First-principles data

- ZnGa2SiAs4 [I-42m], -1% biaxial strain in the (100) plane: DFT-HSE06 cell length c 11.04 Å, D_calc 5.014 g/cm³, average nearest-neighbour interatomic distance 2.394 Å, min. Si–1NN distance 2.359 Å, longest Si bond length in the first coordination shell 2.359 Å, out-of-plane strain ε⊥ for the (100) orientation 0.856 %
- LaMnSbO6 [P312], -1% biaxial strain in the (10-10) plane: DFT-HSE06 cell length c 5.163 Å, D_calc 5.860 g/cm³, average nearest-neighbour interatomic distance 1.961 Å, min. La–1NN distance 2.425 Å, longest La bond length in the first coordination shell 2.448 Å, out-of-plane strain ε⊥ for the (10-10) orientation 0.831 %
- TiSi4TaC6 [P3m1], +1.2% biaxial strain in the (10-10) plane: DFT-r2SCAN cell length c 16.07 Å, D_calc 4.909 g/cm³, average nearest-neighbour interatomic distance 1.928 Å, min. C–1NN distance 1.878 Å, longest C bond length in the first coordination shell 2.169 Å, out-of-plane strain ε⊥ for the (10-10) orientation -0.582 %
- Rb2InBiCl6 [R3]: DFT-r2SCAN (remark: doubtful: two programs disagree under PBEsol) cell length c 19.30 Å
- Lu2Al2GaN5 [R-3m], -1.2% uniaxial strain along [1-100]: DFT-r2SCAN cell length c 37.63 Å, D_calc 8.616 g/cm³, average nearest-neighbour interatomic distance 2.128 Å, min. N–1NN distance 2.082 Å, longest N bond length in the first coordination shell 2.294 Å, ⟨ε⊥⟩ 0.364 %
- 2H-WSe2 [P6_3/mmc], -1.5% uniaxial strain along [11-20]: r2SCAN+D3(BJ) cell length c 13.11 Å, D_calc 9.299 g/cm³, average nearest-neighbour interatomic distance 2.523 Å, min. Se–1NN distance 2.523 Å, longest Se bond length in the first coordination shell 2.534 Å, ⟨ε⊥⟩ 0.270 % [experiment: unstrained WSe2 (2H, P63/mmc): a = 3.282, c = 12.937 Å; unstrained WSe2 (hexagonal, P63/mmc): density = 9 g/cm³]
- MgWRh2 [P4/mmm], +4.5% biaxial strain in the (100) plane: DFT-r2SCAN cell length c 7.470 Å, D_calc 10.92 g/cm³, average nearest-neighbour interatomic distance 2.728 Å, min. W–1NN distance 2.702 Å, longest W bond length in the first coordination shell 3.003 Å, out-of-plane strain ε⊥ for the (100) orientation -2.400 %
- Al4P3As [P-4m2], -0.8% uniaxial strain along [100]: DFT-r2SCAN cell length c 11.08 Å, D_calc 2.730 g/cm³, average nearest-neighbour interatomic distance 2.379 Å, min. Al–1NN distance 2.371 Å, longest Al bond length in the first coordination shell 2.432 Å, ⟨ε⊥⟩ 0.197 %